According to r2SCAN+rVV10, a zinc telluride (100)/Ba4Sb2O (001) stack has a work of separation of 0.786 J/m², a shortest distance across of 2.59 Å and an interface dipole of 1.19 eV. According to r2SCAN+rVV10, a Mn2Au (001)/silicon (111) stack (remark: this method failed a lab check: work of separation) has a work of separation of 2.57 J/m².